First-principles data

harmonic transition-state theory on r2SCAN+rVV10//rev-vdW-DF2 gives H transfer to the surface (Ta(CH$_3$)$_3$Cl$_2$* → Ta(CH$_2$)(CH$_3$)$_2$Cl$_2$* + H*) on the Al-terminated Al$_3$Ta(110) slab with a preadsorbed Ta layer of 17.9 atoms nm⁻² (1.4 nm² cell) (remark: the same calculation in rev-vdW-DF2 missed its lab check on clean surfaces' barriers; it may split as it lands; may be too fast, as any rise to the separated fragments isn't counted) a log10(k$_1$/s⁻¹), forward step, T = 200 °C of 11.7, a log10(k$_1$/s⁻¹), forward step, T = 300 °C of 12.0 and a log10(k$_1$/s⁻¹), forward step, T = 400 °C of 12.2. harmonic transition-state theory on optB88-vdW//rev-vdW-DF2 predicts that the reaction Rh(CH2CHCH2)(CO)* → Rh(CH2CHCH2)* + CO* on Si-terminated MnP-type RhSi(011) (axes b < a < c) precovered with 6.3 Cl per nm² (1.58 nm² cell) (remark: the same calculation in rev-vdW-DF2 missed its lab check on clean surfaces' barriers; the barrier may be far too high, as the path may not begin at the reactant's lowest pose) has a log10(k$_1$/s⁻¹), forward step, T = 200 °C of 2.9, a log10(k$_1$/s⁻¹), forward step, T = 300 °C of 4.7, a log10(k$_1$/s⁻¹), forward step, T = 400 °C of 6.0 and a log10 of the backward rate constant in site⁻¹ s⁻¹ at 300 °C and unit coverages of 2.4. harmonic transition-state theory on rev-vdW-DF2 gives SiClI(a) → SiCl(a) + I(a) on CoSi$_2$(110)-Co/Si (remark: this method missed its lab check on barriers) a log10(k$_1$/s⁻¹), forward step, T = 200 °C of 10.4, a log10(k$_1$/s⁻¹), forward step, T = 300 °C of 10.8, a log10(k$_1$/s⁻¹), forward step, T = 400 °C of 11.0 and a log10 of the backward rate constant in site⁻¹ s⁻¹ at 300 °C and unit coverages of 5.1. harmonic transition-state theory on r2SCAN+rVV10//rev-vdW-DF2 gives the dissociation of adsorbed SiH$_4$ into adsorbed SiH$_3$ and H on F-precovered Rh(111) (11.9 F atoms per nm²) (1.01 nm² cell) (remark: the same calculation in rev-vdW-DF2 missed its lab check on clean surfaces' barriers; it may split as it lands; the slab's lower magnetic state isn't used) a log10(k$_1$/s⁻¹), forward step, T = 200 °C of 6.8, a log10(k$_1$/s⁻¹), forward step, T = 300 °C of 7.8 and a log10(k$_1$/s⁻¹), forward step, T = 400 °C of 8.6. harmonic transition-state theory on optB88-vdW//rev-vdW-DF2 predicts that Ru(acac)3* → Ru(CH$_3$C(O)CHC(CH$_2$)O)(acac)2* + H* on Ru(10-11) (acac: acetylacetonate) (remark: the same calculation in rev-vdW-DF2 missed its lab check on barriers; close to its periodic image, so may depend on the cell's size) has a log10(k$_1$/s⁻¹), forward step, T = 200 °C of 12.2, a log10(k$_1$/s⁻¹), forward step, T = 300 °C of 12.3, a log10(k$_1$/s⁻¹), forward step, T = 400 °C of 12.4 and a log10 of the backward rate constant in site⁻¹ s⁻¹ at 300 °C and unit coverages of 6.2. harmonic transition-state theory on optB88-vdW//rev-vdW-DF2 gives *CH$_3$CH(CH$_3$)OH → *CH$_3$C(CH$_3$)OH + *H on CO*-precovered Mo(110), 10.7 CO* nm⁻² (1.12 nm² cell) (remark: the same calculation in rev-vdW-DF2 missed its lab check on clean surfaces' barriers; the barrier may be too high, as the path starts above the reactants' lowest state; the layer rearranges into a higher form than its reference, and a lower one may exist; the barrier may be too low, as DFT didn't follow the whole path; may be too fast, as any rise to the separated fragments isn't counted) a log10(k$_1$/s⁻¹), forward step, T = 200 °C of -4.8, a log10(k$_1$/s⁻¹), forward step, T = 300 °C of -2.1, a log10(k$_1$/s⁻¹), forward step, T = 400 °C of -0.2 and a log10 of the reactive sticking probability at 300 °C, assuming no blocking by the layer of -15.1. harmonic transition-state theory on optB88-vdW//rev-vdW-DF2 gives cleavage of hydrogen from surface-bound CH$_3$C(CH$_3$)NH, with CH$_3$C(CH$_3$)N and H both staying adsorbed, on Ni$_2$Al$_3$(10-11) terminated by aluminum (remark: the same calculation in rev-vdW-DF2 missed its lab check on barriers; the surface itself rearranges) a log10(k$_1$/s⁻¹), forward step, T = 200 °C of -1.2, a log10(k$_1$/s⁻¹), forward step, T = 300 °C of 1.4, a log10(k$_1$/s⁻¹), forward step, T = 400 °C of 3.2, a log10 of the backward rate constant in site⁻¹ s⁻¹ at 300 °C and unit coverages of -1.7 and a log10 of the reaction probability per gas-surface collision at 300 °C of 0.0. harmonic transition-state theory on optB88-vdW//rev-vdW-DF2 predicts that the reaction CpH* → cyclo[CCH2CHCHCH]* + H* on Hf/N-terminated HfN(100) (remark: the same calculation in rev-vdW-DF2 missed its lab check on barriers) has a log10(k$_1$/s⁻¹), forward step, T = 200 °C of -2.7, a log10(k$_1$/s⁻¹), forward step, T = 300 °C of 0.3, a log10(k$_1$/s⁻¹), forward step, T = 400 °C of 2.4, a log10 of the backward rate constant in site⁻¹ s⁻¹ at 300 °C and unit coverages of 4.4 and a log10 of the reaction probability per gas-surface collision at 300 °C of -0.8. harmonic transition-state theory on rev-vdW-DF2 predicts that the reaction AlCl3* → AlCl2* + Cl* on Al-terminated RuAl(100) precovered with 2.5 Me-amd per nm² (1.61 nm² cell, Me-amd: N,N'-dimethylacetamidinate) (remark: this method missed its lab check on clean surfaces' barriers; the layer rearranges into a higher form than its reference, and a lower one may exist; the barrier may be too high, as the path starts above the reactants' lowest state; the saddle has no imaginary mode on a rigid slab; may be too fast, as any rise to the separated fragments isn't counted) has a log10(k$_1$/s⁻¹), forward step, T = 200 °C of 7.3, a log10(k$_1$/s⁻¹), forward step, T = 300 °C of 8.2 and a log10(k$_1$/s⁻¹), forward step, T = 400 °C of 8.8. harmonic transition-state theory on RPBE//rev-vdW-DF2 predicts that the reaction CHC* → CH* + C* on Ru/Si-terminated CsCl-type RuSi(110) precovered with 14.4 Si per nm² (0.97 nm² cell) (remark: an adsorbed state may be short-lived; the surface itself rearranges) has a log10(k$_1$/s⁻¹), forward step, T = 200 °C of -4.7, a log10(k$_1$/s⁻¹), forward step, T = 300 °C of -1.5 and a log10(k$_1$/s⁻¹), forward step, T = 400 °C of 0.7. harmonic transition-state theory on rev-vdW-DF2 gives SiH$_3$CH$_3$* ⟶ CH$_3$* + SiH$_3$* on Ni/Si-terminated NiSi(111) with an iPr-amd areal density of 1.3 per nm² (1.54 nm² cell, iPr-amd: N,N'-diisopropylacetamidinate) (remark: this method missed its lab check on clean surfaces' barriers; an adsorbed state may be short-lived; only an estimate, as no saddle converged) a log10(k$_1$/s⁻¹), forward step, T = 200 °C of -1.9, a log10(k$_1$/s⁻¹), forward step, T = 300 °C of 0.2 and a log10(k$_1$/s⁻¹), forward step, T = 400 °C of 1.8. harmonic transition-state theory on RPBE//rev-vdW-DF2 gives the reaction Cu(dmap)2* → Cu(CH$_3$N(CH$_3$)CH$_2$CH(CH$_2$)O)(dmap)* + H* on Al-terminated θ-CuAl$_2$(001) precovered with 2.7 C$_2$H$_5$ per nm² (1.83 nm² cell, dmap: 1-dimethylamino-2-propoxide) (remark: the surface itself rearranges; an adsorbed state may be short-lived; may be too fast, as any rise to the separated fragments isn't counted) a log10(k$_1$/s⁻¹), forward step, T = 200 °C of -2.2, a log10(k$_1$/s⁻¹), forward step, T = 300 °C of 0.5 and a log10(k$_1$/s⁻¹), forward step, T = 400 °C of 2.4. harmonic transition-state theory on optB88-vdW//rev-vdW-DF2 gives the reaction Mo((CH3)3CN)2(N(CH3)2)2* + H* → Mo((CH3)3CN)2(N(CH3)2)* + HN(CH3)2* on Si-terminated Mo5Si3(110) (remark: the same calculation in rev-vdW-DF2 missed its lab check on barriers; the saddle is only one stage's, and another may be higher; DFT didn't follow the whole path) a 200 °C forward rate constant per site at unit coverages, log10(k/s⁻¹) of -2.4, a 300 °C forward rate constant per site at unit coverages, log10(k/s⁻¹) of 0.4, a 400 °C forward rate constant per site at unit coverages, log10(k/s⁻¹) of 2.3 and a log10 of the backward rate constant in site⁻¹ s⁻¹ at 300 °C and unit coverages of -2.7. harmonic transition-state theory on RPBE//rev-vdW-DF2 gives the reaction CH2C(CH2)NH2* → CH2C(CH2)NH* + H* on Al-terminated NiAl(100) a log10(k$_1$/s⁻¹), forward step, T = 200 °C of 3.2, a log10(k$_1$/s⁻¹), forward step, T = 300 °C of 4.8, a log10(k$_1$/s⁻¹), forward step, T = 400 °C of 6.0 and a log10 of the backward rate constant in site⁻¹ s⁻¹ at 300 °C and unit coverages of -3.1. harmonic transition-state theory on r2SCAN+rVV10//rev-vdW-DF2 predicts that the reaction Al(N(CH3)2)(CH3)* → Al(N(CH3)2)* + CH3* on Al-terminated D023-ZrAl3(110) (remark: the same calculation in rev-vdW-DF2 missed its lab check on barriers) has a log10(k$_1$/s⁻¹), forward step, T = 200 °C of 3.7, a log10(k$_1$/s⁻¹), forward step, T = 300 °C of 5.2, a log10(k$_1$/s⁻¹), forward step, T = 400 °C of 6.2 and a log10 of the backward rate constant in site⁻¹ s⁻¹ at 300 °C and unit coverages of 11.2. harmonic transition-state theory on optB88-vdW//rev-vdW-DF2 gives the reaction Ir(C2H4)2(Cp)* + O* → Ir(cyclo[CCHCHCHCH])(C2H4)2* + OH* on Ir(111) precovered with 5.0 O per nm² (1.61 nm² cell) (remark: the same calculation in rev-vdW-DF2 missed its lab check on clean surfaces' barriers; a lower path, on which other bonds change too, may exist; may be too fast, as any rise to the separated fragments isn't counted) a 200 °C forward rate constant per site at unit coverages, log10(k/s⁻¹) of 7.7, a 300 °C forward rate constant per site at unit coverages, log10(k/s⁻¹) of 8.6 and a 400 °C forward rate constant per site at unit coverages, log10(k/s⁻¹) of 9.2.